Calculated properties

BiGeNd in No. 63
functional: r2SCAN
DOS near EF (about ±0.2 eV): 0.807 states/eV per atom
near-EF spin polarization: 63.83 %
highest spin magnetic moment among all atomic sites: 3.267 μB

Ta2Hf3VC3 (tantalum hafnium vanadium carbide) in No. 156
functional: PBEsol
DOS near EF (about ±0.2 eV): 0.759 states/eV per atom

WMn2Pt intermetallic in No. 123, under uniaxial strain of +1.6% in the [110] direction, other dimensions fixed
functional: PBEsol+SOC
DOS near EF (about ±0.2 eV): 0.825 states/eV per atom
highest spin magnetic moment among all atomic sites: 1.224 μB
maximum absolute m_orb over all atomic sites: 0.020 μB

ZrTaGa intermetallic in No. 129
functional: LDA
DOS near EF (about ±0.2 eV): 0.784 states/eV per atom

LaCuAs (lanthanum copper arsenide) in No. 187
functional: r2SCAN
DOS near EF (about ±0.2 eV): 0.736 states/eV per atom
Fermi velocity averaged over the Fermi surface: 3.034 10⁵ m/s
direction-averaged ωp: 3.197 eV
Drude ħω_p (ab-plane component): 3.371 eV
c-axis Drude plasma frequency: 2.818 eV
direction-averaged resistivity scaling figure of merit (ρ0λ): 17.71 10⁻¹⁶ Ω m²

1T-SiTe2 in P-3m1
functional: BEEF-vdW
DOS near EF (about ±0.2 eV): 0.474 states/eV per atom
Fermi velocity averaged over the Fermi surface: 5.137 10⁵ m/s

GeSbV in No. 107
functional: SCAN
DOS near EF (about ±0.2 eV): 0.494 states/eV per atom
Fermi velocity averaged over the Fermi surface: 3.254 10⁵ m/s

Mg3Cu2 in P-3m1
functional: mBEEF
DOS near EF (about ±0.2 eV): 0.447 states/eV per atom

La3CaAu intermetallic in No. 221, cell parameters taken from Sr3CaAu
functional: WC+SOC
DOS near EF (about ±0.2 eV): 2.654 states/eV per atom

V3Re intermetallic in No. 225
functional: r2SCAN
DOS near EF (about ±0.2 eV): 0.952 states/eV per atom
Fermi velocity averaged over the Fermi surface: 4.650 10⁵ m/s
direction-averaged ωp: 7.155 eV
direction-averaged resistivity scaling figure of merit (ρ0λ): 5.546 10⁻¹⁶ Ω m²

TiSe in P63/mmc, +1% uniaxial strain along [0001]
functional: LDA
DOS near EF (about ±0.2 eV): 0.560 states/eV per atom
Fermi velocity averaged over the Fermi surface: 2.503 10⁵ m/s
elastic strain energy: 0.631 meV atom⁻¹
uniaxial stress (+ tensile, − compressive): 1.981 GPa

Cu3SbS2Te2 in Cmm2
functional: LDA
DOS near EF (about ±0.2 eV): 0.288 states/eV per atom